Computed values

Q: What does scalar-relativistic CCSD(T) give for an isolated Pd⁰–Cs⁰ atom pair (head-on impact, CM-frame energies, lowest electronic state obtained) (remark: not checked against measurements; less sure, as one determinant describes the pair poorly)?
A: The distance of closest approach r0 at E = 1000 eV is 0.727 Å.

Q: What does scalar-relativistic CCSD(T) give for an isolated pair of neutral Mg and K atoms (lowest electronic state found, head-on collision, by centre-of-mass energy) (remark: not checked against measurements)?
A: The distance of closest approach r0 at E = 1000 eV is 0.415 Å and the distance of closest approach r0 at E = 3000 eV is 0.2514 Å.

Q: What does scalar-relativistic LDA give for an isolated S⁰–In⁰ atom pair (head-on impact, CM-frame energies, lowest electronic state obtained) (remark: not checked against measurements)?
A: The distance of closest approach r0 at E = 1 eV is 1.710 Å, the distance of closest approach r0 at E = 3 eV is 1.650 Å, the distance of closest approach r0 at E = 10 eV is 1.510 Å, the distance of closest approach r0 at E = 30 eV is 1.304 Å, the distance of closest approach r0 at E = 100 eV is 1.031 Å and the distance of closest approach r0 at E = 300 eV is 0.800 Å.

Q: What does scalar-relativistic PBE0 give for an isolated Ti⁰–Tl⁰ atom pair (head-on impact, CM-frame energies, lowest electronic state obtained) (remark: not checked against measurements; lacks spin-orbit coupling, which matters here)?
A: The distance of closest approach r0 at E = 1 eV is 2.131 Å, the distance of closest approach r0 at E = 3 eV is 1.984 Å, the distance of closest approach r0 at E = 10 eV is 1.736 Å, the distance of closest approach r0 at E = 30 eV is 1.452 Å and the distance of closest approach r0 at E = 100 eV is 1.143 Å.

Task: estimate the scalar-relativistic MP2 result for an isolated Pt⁰–Au⁰ atom pair (head-on impact, CM-frame energies, lowest electronic state obtained) (remark: not checked against measurements).
Answer: distance of closest approach r0 at E = 300 eV 1.031 Å

Q: What does scalar-relativistic ωB97M-V give for an isolated Cr⁰–Tc⁰ atom pair (head-on impact, CM-frame energies, lowest electronic state obtained) (remark: not checked against measurements)?
A: The distance of closest approach r0 at E = 1 eV is 1.612 Å, the distance of closest approach r0 at E = 3 eV is 1.515 Å, the distance of closest approach r0 at E = 10 eV is 1.369 Å, the distance of closest approach r0 at E = 30 eV is 1.205 Å, the distance of closest approach r0 at E = 100 eV is 0.991 Å and the distance of closest approach r0 at E = 300 eV is 0.794 Å.

Q: What does scalar-relativistic PBE0 give for an isolated pair of neutral Sb and Au atoms (lowest electronic state found, head-on collision, by centre-of-mass energy) (remark: not checked against measurements)?
A: The distance of closest approach r0 at E = 1 eV is 1.999 Å, the distance of closest approach r0 at E = 3 eV is 1.913 Å, the distance of closest approach r0 at E = 10 eV is 1.745 Å, the distance of closest approach r0 at E = 30 eV is 1.536 Å, the distance of closest approach r0 at E = 100 eV is 1.274 Å and the distance of closest approach r0 at E = 300 eV is 1.022 Å.

Q: What does scalar-relativistic PBE0 give for an isolated Be⁰–Cu⁰ atom pair (head-on impact, CM-frame energies, lowest electronic state obtained) (remark: not checked against measurements)?
A: The distance of closest approach r0 at E = 1 eV is 1.483 Å, the distance of closest approach r0 at E = 3 eV is 1.355 Å, the distance of closest approach r0 at E = 10 eV is 1.129 Å, the distance of closest approach r0 at E = 30 eV is 0.894 Å, the distance of closest approach r0 at E = 100 eV is 0.665 Å and the distance of closest approach r0 at E = 300 eV is 0.4736 Å.

Q: What does scalar-relativistic MP2 give for an isolated Cu⁰–La⁰ atom pair (head-on impact, CM-frame energies, lowest electronic state obtained) (remark: not checked against measurements; less sure, as one determinant describes the pair poorly)?
A: The distance of closest approach r0 at E = 1 eV is 1.936 Å, the distance of closest approach r0 at E = 3 eV is 1.790 Å, the distance of closest approach r0 at E = 10 eV is 1.574 Å and the distance of closest approach r0 at E = 30 eV is 1.351 Å.

Q: What does scalar-relativistic MP2 give for an isolated pair of neutral P and Tl atoms (lowest electronic state found, head-on collision, by centre-of-mass energy) (remark: not checked against measurements)?
A: The distance of closest approach r0 at E = 300 eV is 0.840 Å and the distance of closest approach r0 at E = 1000 eV is 0.599 Å.

Q: What does scalar-relativistic CCSD(T) give for an isolated Cl⁰–Ta⁰ atom pair (head-on impact, CM-frame energies, lowest electronic state obtained) (remark: not checked against measurements; lacks spin-orbit coupling, which matters here; less sure, as one determinant describes the pair poorly)?
A: The distance of closest approach r0 at E = 1 eV is 1.718 Å and the distance of closest approach r0 at E = 3 eV is 1.660 Å.

Task: estimate the scalar-relativistic MP2 result for an isolated pair of neutral Kr and Xe atoms (lowest electronic state found, head-on collision, by centre-of-mass energy) (remark: the same calculation in r2SCAN missed its lab check on noble gases' repulsion below 80 eV).
Answer: distance of closest approach r0 at E = 1 eV 2.823 Å, distance of closest approach r0 at E = 3 eV 2.479 Å, distance of closest approach r0 at E = 10 eV 2.070 Å, distance of closest approach r0 at E = 30 eV 1.669 Å, distance of closest approach r0 at E = 100 eV 1.273 Å and distance of closest approach r0 at E = 300 eV 0.962 Å